O interstitial in low-density amorphous InGaZnO4 (4.75 g/cm³) (peroxide site, bond lengths at q = 0: O(1)–Zn 1.92 Å, O(1)–In 2.20 Å, O(2)–In 2.14 and 2.31 Å) was studied in HISS (remark: a learned potential made the glass; not checked against measurements, and a related check on crystals missed; a single hole may be bound too weakly; one site in one model; includes a lasting rearrangement of the glass), where its trap depth Ec − Et (0/-1) equals 0.53 eV, its trap depth Ec − Et (-1/-2) equals 1.52 eV, its trap level Et − Ev (0/-1) equals 3.11 eV and its trap level Et − Ev (-1/-2) equals 2.12 eV.
H interstitial in amorphous In-Ga-Zn-O (In:Ga:Zn = 1:2:1) (S2 (171-atom structural model)) was studied in HSE06 (relaxed in HSE06) (remark: a learned potential made the glass; not checked against measurements; the RPA puts such levels lower in energy), where its conduction band minimum minus the (+1/-1) transition level from the lowest formation energy over sites in each charge state (only the hydride included for -1) equals -0.76 eV and its (+1/-1) charge transition level below the conduction band minimum, between the most stable site of each charge state equals -0.42 eV.
Within HSE06 (relaxed in HSE06), O interstitial in amorphous In-Ga-O (In:Ga = 3:1) (site that at defect charge 0 hosts a peroxo group, with two O–In bonds of 2.09 and 2.23 Å from one O and two of 2.20 and 2.22 Å from the other) (remark: a learned potential made the glass; not checked against measurements, and a related check on crystals missed; one site in one model) is found to have a trap depth Ec − Et (0/-1) of 0.11 eV, a trap depth Ec − Et (-1/-2) of 0.96 eV, a trap level Et − Ev (0/-2) of 1.71 eV, a trap level Et − Ev (0/-1) of 2.13 eV and a trap level Et − Ev (-1/-2) of 1.28 eV.
the N_O defect in a-In-Ga-O (In/Ga = 1/1) (parent site O, CN = 4: Ga (2.02 Å), In (2.09, 2.17, 2.33 Å)) was studied in DD-PBE0 (remark: a learned potential made the glass; not checked against measurements, and a related check on crystals missed; one site in one model), where its trap depth Ec − Et (+1/-1) equals 1.88 eV and its trap level Et − Ev (+1/-1) equals 1.90 eV.